Calculated properties

Ti4RhAg (110) [P4/mmm, No. 123], 6.4 Å thick film | PBEsol | surface energy γ 2.2 J/m²
Zr6NbRh5 (001) [Immm, No. 71], 20.6 Å thick film | r2SCAN+SOC (remark: doubtful: it includes the strain energy of another functional's geometry) | surface energy γ 1.6 J/m²
Zr3Ti4As4 [Immm, No. 71], neutral interstitial Zr (Zr_i), 33 atoms per supercell, pure elements as reference | PBEsol | defect formation energy 2.6 eV
V4W5 [C2/m], (001) surface, 6.5 Å film | HSE06 | DOS near EF (about ±0.2 eV) 0.650 states/eV per atom
ZrIrAs (10-10) [P-62m, No. 189], 17.0 Å thick film | PBEsol | workfunction 3.7 eV
Sb2AsS2 [C2/m, No. 12], Zn incorporated on the S sublattice (ZnS) (3-fold site), 25% Zn-doped | GW (G₀W₀@r2SCAN) | calculated max. energy gap near EF 0.512 eV | calculated highest occupied to lowest unoccupied eigenvalue gap 0.512 eV
orthorhombic tungsten diphosphide (100), 7.9 Å thick film | rev-vdW-DF2 | workfunction 4.9 eV
Nb2TiVO8 (010) [Cmmm, No. 65], 10.0 Å thick film | HSE06 | largest on-site spin moment 1.847 μ_B
Ca2Pd4AlGe3 [P-4m2, No. 115], neutral Pd vacancy (VPd) (site 3 of 3), 30 atoms per supercell, pure elements as reference | r2SCAN+SOC (remark: doubtful: it includes the strain energy of another functional's geometry) | defect formation energy 1.9 eV
SnZnTe2 [P63mc, No. 186], freestanding sheet, 1-layer-thick film | optB86b-vdW (remark: doubtful) | ionisation energy 5.8 eV
HfSeH2 [R-3m, No. 166] | MACE-MPA-0+D3(BJ) (machine-learned potential) | K0 56 GPa
HfSn2Pt2S10 [P3m1], neutral Cu interstitial, 45-atom cell | r2SCAN+rVV10 (remark: doubtful) | total spin magnetic moment of the cell 0.325 μ_B | largest on-site spin moment 0.026 μ_B
In2GaTe3 [C2/m], (100) surface, 12.8 Å film | r²SCAN | workfunction 4.5 eV
Cd18SnSe17 [R3m, No. 160] | r²SCAN | unit-cell parameter a 13.07 angstrom | lattice constant c 21.36 angstrom
Pd2Au2AgCu2 (001) [C2/m, No. 12], 11.8 Å thick film | r2SCAN+SOC | DOS near EF (about ±0.2 eV) 0.301 states/eV per atom
TiCoNiCu [F-43m], Rh substituting for Ni, 1 in 8 | LDA (remark: doubtful: it includes the strain energy of another functional's geometry) | energy of substitution -0.4 eV